Calculated properties

NbTa$_2$TiC$_4$ (No. 10); GGA-PBE; density of states within about 0.2 eV of the Fermi level: 0.326 states/eV per atom
BaCuB2O5 (C2); SCAN; theoretical band gap: 1.81 eV
SnSi6Ge7 (C2), -1% biaxial strain in the (100) plane; GFN1-xTB (tight binding); energy relative to the unstrained cell: 1.809 meV/atom; mean in-plane stress, positive in tension: -1.233 GPa
CdSeO$_4$ (No. 63); GGA-PBE; hole mass (harmonic mean over directions): 1.675 m_e